crystal  symmetry  system  method  remark  result
amorphous In-Ga oxide (In:Ga = 1:1)  -  O atom (neighbours In at 2.14 Å (which has 5 O), In at 2.19 Å (6 O), In at 2.23 Å (6 O), In at 2.26 Å (6 O); 2.36 Å from the defect) at an O vacancy (charge +2; the missing O was bonded to 2 In and 1 Ga; nearest metals In at 2.1 Å, Ga at 2.5 Å, In at 2.6 Å, In at 3.2 Å and In at 3.3 Å)  LAK with a full core hole on r2SCAN geometries  such values missed their lab check; a learned potential made the glass; includes a lasting rearrangement of the glass  O K-edge XANES onset shift (same atom, with defect minus without) 0.04 eV; O K-edge NEXAFS centroid shift referenced to the same atom without the defect -0.17 eV
Ca-substituted polar orthorhombic Hf0.5Zr0.5O2 with Ca on 3.12% of cation sites and 1.56% of the O sites vacant to compensate it  -  clamped to the polar phase's (111) plane at -1% biaxial strain, in its own lowest orientation, one quasi-random Zr16Hf15CaO63 cell  PBEsol  not checked against measurements  pseudocubic lattice parameter, shortest axis 5.026 Å; pseudocubic lattice parameter b_pc, with a_pc ≤ b_pc ≤ c_pc 5.061 Å; longest pseudocubic lattice parameter 5.221 Å
hydrogenated amorphous silicon carbonitride (a-SiCN:H, 21 at.% H, Si46N32C26H28 cell)  -  reaction Si-C + HF → Si-F + H-C of one molecule with one Si-C bond, at one 2.03 Å bond picked for a low transition state, with the attacked Si bonded to 2 N and 2 C, and the leaving C to 4 Si at angles of 112°, 121° and 131° to the bond  transition-state theory on r2SCAN+rVV10  not checked against measurements; the glass is a bond-switching model; no tunnelling or back reaction  log10 of the attempt frequency in s⁻¹ at 25 °C, including the zero-point energy factor 14.3; log10 of the attempt frequency in s⁻¹ at 400 °C, including the zero-point energy factor 13.3; log10 of the attempt frequency in s⁻¹ at 900 °C, including the zero-point energy factor 13.0
4H-SiC  -  substitutional calcium impurity at the carbon site (CaC), on the 2b site with 4 Si neighbours at a mean 1.88 Å  HSE06  a further charge may be stable; a charge may not be stable  lowest stable net charge -2 e
reaction Ta((CH3)3CN)(N(CH3)2)(NH)* → Ta((CH3)3CN)(NH)* + N(CH3)2* on N-terminated ε-TaN(10-11)  -  -  r2SCAN+rVV10//rev-vdW-DF2  this method puts whole depositions too far uphill  surface reaction energy ΔE, each adsorbate in its own cell 0.34 eV
gaseous fluorotrimethylsilane (SiMe3F)  -  C atom (bonded to 3 H and Si; one of 3 alike), isolated molecule  RPBE ΔSCF on r2SCAN+rVV10 geometries  -  vacuum-referenced C 1s core-level binding energy calibrated against one experimental peak 290.10 eV; XPS chemical shift of C 1s vs. C bonded to 4 H in CH4(g) -0.74 eV
ScPtZn  Cmcm  r2SCAN structure, axes a < c < b  r2SCAN + Boltzmann transport with a constant relaxation time  this method missed its lab check on Hall coefficients for a constant mean free path; a component's sign depends on the scattering that is assumed  weak-field ordinary Hall coefficient at 295 K with the magnetic field along the a axis 0.126 ×10⁻¹⁰ m³/C; ordinary Hall coefficient for B ∥ b and ω_cτ ≪ 1 at 295 K (R_H < 0 for electrons) 0.691 ×10⁻¹⁰ m³/C; ordinary Hall resistivity per unit field ρ_H/B at 295 K for weak B along c (negative for electron-like conduction) -0.583 ×10⁻¹⁰ m³/C; ordinary Hall effect (OHE) coefficient averaged over orientations at 295 K (weak field, negative for electrons) 0.078 ×10⁻¹⁰ m³/C
amorphous In-Ga-Zn oxide (In:Ga:Zn = 1:3:6)  -  Zn atom (bonded to 4 O; 3.34 Å from the defect) at an O vacancy holding one H (charge +1; as H on metal; the missing O was bonded to 1 In, 2 Ga and 1 Zn; nearest metals Ga at 1.8 Å, Zn at 1.9 Å, In at 2.6 Å, Ga at 2.9 Å and Ga at 3.3 Å)  r2SCAN  not checked against measurements; a learned potential made the glass; includes a lasting rearrangement of the glass; without the cell's charged background, about 0.2 eV higher per unit of positive charge; with the core hole its sign may differ  initial-state ΔBE(Zn 1s) vs. the Zn mean in the defect-free film -0.28 eV; initial-state Zn 1s core-level shift (CLS) from the same atom's binding energy in the pristine structure -0.08 eV
an O vacancy near the interface of amorphous HfO2 on amorphous InGaZn4O7  -  0.1 Å into the amorphous InGaZn4O7 from interface 2, total charge +2, reaction: H in the O vacancy + H on a nearby anion → the vacancy + H2  HSE06  one path at one site in one model; not checked against measurements  forward energy barrier 1.05 eV; activation energy of the reverse reaction 0.08 eV; energy difference between final and initial states, E_f − E_i 0.97 eV
SiO2 on polar-face GaN  -  Si atom (bonded to 4 O at 1.57 to 1.82 Å; 2.8 Å from the defect's centre; 4.0 Å into the amorphous SiO2 from the interface at the Ga face (0001) of GaN) at an O vacancy (charge +2; 3.6 Å into the amorphous SiO2 from the interface at the Ga face (0001) of GaN) in a stack  r2SCAN ΔSCF on HSE06 geometries  atoms' shifts narrowly missed their lab check; one small model of the interface; atoms move off their sites; the frozen core made Si's shifts 12% too large in test molecules  Si 2p binding energy shift with respect to the same atom without the defect 1.93 eV
amorphous InGaO_x (In/Ga = 1/2)  -  O vacancy holding two H (charge +1; as two H on metals; the missing O was bonded to 1 In and 2 Ga; nearest metals Ga at 1.8 Å, In at 2.4 Å, In at 3.1 Å, Ga at 3.3 Å and Ga at 3.4 Å)  r2SCAN  not checked against measurements; a learned potential made the glass; this form is never the stable one in HSE06  standard deviation of the complete electron paramagnetic resonance line shape from hyperfine coupling to indium, gallium and hydrogen nuclei 20.8 mT; overall ESR hyperfine broadening from In, Ga and H nuclei (standard deviation σ, single dominant nucleus excluded) 15.1 mT; fractional spin participation ratio in a supercell of approximately 180 atoms 0.016
BiAgCa  P63/mmc  r2SCAN structure  PBEsol  without dispersion, so weakly bound layers or chains may lie too far apart; its Fermi surface is small, so slight doping could change this greatly  resistivity–mean free path product for transport along a, constant-λ approximation 115 ×10⁻¹⁶ Ω m²; ρ₀λ product along c (constant mean free path approximation) 401 ×10⁻¹⁶ Ω m²; ρ·λ (constant-MFP model, with ρ taken as 3/Tr σ) 151 ×10⁻¹⁶ Ω m²
O vacancy that has trapped two H in amorphous In–Ga–Zn oxide of composition In:Ga:Zn = 5:1:6  -  mean over sites  HSE06 (relaxed in HSE06) + transition-state theory with r2SCAN prefactors  a learned potential made the glass; not checked against measurements; a larger cell would probably lower r2SCAN's barrier at some sites  log10 of the lowest-barrier hop rate per second, two H on metals → one H on metal + hydroxyl, charge 0, 100 °C -3.1; log10 of the lowest-barrier hop rate per second, two H on metals → one H on metal + hydroxyl, charge 0, 250 °C 1.6; log10 of the lowest-barrier hop rate per second, two H on metals → one H on metal + hydroxyl, charge 0, 400 °C 4.3
an intermediate of the gas-phase ligand exchange Ru(dmpd)2 + AlH3 → RuH(dmpd) + AlH2(dmpd)  -  singlet, with both the old and the new bonds; dmpd: 2,4-dimethylpentadienyl  PW6B95-D3(BJ)//ωB97X-D3(BJ)  not checked against measurements  relative enthalpy at 298 K (vs. separated reactants) -96.7 kJ/mol
a-Al2O3 with an OH site density of 7.2 sites/nm²  -  reaction O-H* + HfCp(OMe)3 → O-Hf(C5H5)(OMe)2* + MeOH (HfCp(OMe)3 = (cyclopentadienyl)trimethoxohafnium), 1.11 nm² cell, gas at 10 Pa  transition-state theory on ωB97M-V//r2SCAN+rVV10  r2SCAN+rVV10 missed its lab check on sticking probabilities; a lower path may exist; one patch of a glass that a learned potential made; the slab has a lower form  log10 of the net turnover frequency in s⁻¹ at 150 °C, neglecting competing reactions 4.1; log10 of the net turnover frequency in s⁻¹ at 250 °C, neglecting competing reactions 4.1; log10 of the net turnover frequency in s⁻¹ at 350 °C, neglecting competing reactions 4.1; log10 of the net turnover frequency in s⁻¹ at 450 °C, neglecting competing reactions 4.0
diamond cubic Si  Fd-3m  substitutional palladium impurity (PdSi), charge +1, spin 1/2, about C3v symmetry, nucleus: Si with 4 Si at 2.35 to 2.36 Å, 3.76 Å from the atom with the most spin, mean of 3 alike  DD-PBE0 on HSE06 geometries  the isotropic part lacks core polarization  A_iso(²⁹Si) -18.7 MHz; anisotropic part b of the silicon-29 hyperfine interaction (where A∥ = a + 2b) -4.35 MHz